Simulation summary

Crystal  Space group  System  Functional  Remark  Result
Zr2V3Ru  P63/mmc  (10-10) surface, 13.6 Å film  PET-OMAD-S (machine-learned potential)  -  surface energy 2.19 J m-2
Ni3Sb  Pm-3n  neutral Sb vacancy, 32-atom cell, Sb-rich  HSE06 hybrid DFT  doubtful: it includes the strain energy of another functional's geometry  defect formation enthalpy ΔHf 4.57 eV
Na2AgCl3  I4/mmm, No. 139  neutral Na vacancy, 30-atom cell, from the pure elements  DFT (PBEsol)  doubtful  defect formation enthalpy ΔHf 3.42 eV
Zr4CSb2As(11-20)  P-3m1, No. 164  9.0 Å film  DFT (PBEsol)  -  E_vac − EF 3.98 eV